Simulation summary

Within scalar-relativistic r²SCAN, a two-atom system of uncharged B and Lu in free space (lowest electronic state found, the interaction energy over the bare nuclei's repulsion) (remark: not checked against measurements) is found to have a screening function at an interatomic distance of 1.6 Å of 0.000449, a screening function at an interatomic distance of 1.8 Å of -0.000345 and a screening function at an interatomic distance of 2 Å of -0.000892.